DFT results

DFT-LDA predicts that the monoclinic P21/c phase of ZrO2 with 3.12% uncompensated vacancies on the O sublattice (epitaxially matched to polar-phase (001) at +2% in-plane biaxial strain, oriented to minimize its own energy, Zr32O62 cell) (remark: not checked against measurements) has a relative energy with respect to the ferroelectric Pca2_1 film of -60.8 meV per formula unit.